crystal; space group; method; result
Ba2Ni3; P-3m1; r²SCAN, from the Fermi surface; average plasma frequency ωp 2.70 eV
ReMoTi; #164; PBEsol; formation energy from the elements -0.27 eV per atom
MoKO₃F; #62; PBEsol; ρ_calc 3.56 g/cm³
Pd₃NaH₄; #65; r2SCAN; "ρ_calc 7.86 g/cm³; energy relative to competing phases 78 meV/atom; cohesive energy per atom 2.98 eV per atom; density of states at the Fermi energy 0.15 per eV per atom"